Calculated properties

At the HSE06+D3(BJ) level, an interstitial H atom close to the interface of amorphous HfO2 with single-layer WS2 (distance to interface 1 = 6.0 Å, in a-HfO2, CN(O) = 1 at q = +1, CN(Hf) = 2 at q = -1) (remark: one site in one model; one charge is only metastable; not converged with the cell's size; its depth differs with its charge; this method missed its lab check; includes rebonding) shows a vertical 0 → +1 transition level above the valence band maximum of monolayer WS2 of -0.23 eV, a reorganisation energy released in charge state +1 after vertical charge transition from 0 of 4.93 eV and an offset ΔQ of the potential energy minima in the configuration coordinate diagram, +1/0 of 9.9 amu^½ Å.